Simulation summary

When N_B in tetragonal AlB₂Mg₂Rh₅ (P4/mbm) (substituted fraction x = 1/8) is calculated with PBEsol, the density of states within about 0.4 eV of the Fermi level is 0.270 states/eV per atom. We ran HISS on Ni_Au in trigonal Au₂Zn₃ (P-3m1) (substituted fraction x = 1/18) and found that its density of states within about 0.4 eV of the Fermi level is 0.307 states/eV per atom. We ran r2SCAN+rVV10 on tetragonal Al₄NiPt₃ (P4/mmm) and found that its density of states within about 0.4 eV of the Fermi level is 0.359 states/eV per atom. When tetragonal P₂ScTi₂Zr (I4mm) is calculated with WC, the density of states within about 0.4 eV of the Fermi level is 0.744 states/eV per atom. We ran r2SCAN+SOC on Pt5Al (P4/mmm) and found that its density of states within about 0.4 eV of the Fermi level is 0.887 states/eV per atom. When In3AlAs4 (R-3m) is calculated with PBEsol, the density of states within about 0.4 eV of the Fermi level is 0.463 states/eV per atom. When Nb_Ta in cubic AlIrTaTc (F-43m) (doped with 12.5% niobium) is calculated with MN15-L, the density of states within about 0.4 eV of the Fermi level is 0.062 states/eV per atom. We ran HSE06 on Cl_F in cubic F₆MoSr (Fm-3m) (substituted fraction x = 1/24) and found that its density of states within about 0.4 eV of the Fermi level is 0.000 states/eV per atom, its net spin moment of the cell is 8 μB and its largest spin moment on one atom is 1.284 μB. We ran HSE06 on Ge_Ga in tetragonal GaPt₄Si (P4/mmm) (substituted fraction x = 1/4) (remark: doubtful) and found that its density of states within about 0.4 eV of the Fermi level is 0.160 states/eV per atom. When tetragonal AlRu₄ (I4/m) is calculated with PBEsol, the density of states within about 0.4 eV of the Fermi level is 1.158 states/eV per atom. When Sn_Ti (site 2 of 2) in Ni3Ti-type Pd₃Ti (substituted fraction x = 1/12) is calculated with HISS, the density of states within about 0.4 eV of the Fermi level is 0.222 states/eV per atom. We ran HSE06 on Ba3Au8Sn3 (C2/m) and found that its density of states within about 0.4 eV of the Fermi level is 0.361 states/eV per atom. When tetragonal AlBa₄ (I4/m) is calculated with optB88-vdW, the density of states within about 0.4 eV of the Fermi level is 0.939 states/eV per atom. When orthorhombic GaSi₃Y₃ (Imm2) is calculated with LDA, the density of states within about 0.4 eV of the Fermi level is 0.464 states/eV per atom. We ran r2SCAN on Fe_Al (14-fold site) in tetragonal Al₃NiPtRh (P4mm) (doped with 16.7% iron) and found that its density of states within about 0.4 eV of the Fermi level is 0.429 states/eV per atom, its spin polarisation near the Fermi level is -14.19 %, its net spin moment of the cell is 3.932 μB and its largest spin moment on one atom is 3.213 μB. We ran HSE06 on P_Sb in famatinite Cu₃S₄Sb (I-42m) (substituted fraction x = 1/4) and found that its density of states within about 0.4 eV of the Fermi level is 0.019 states/eV per atom.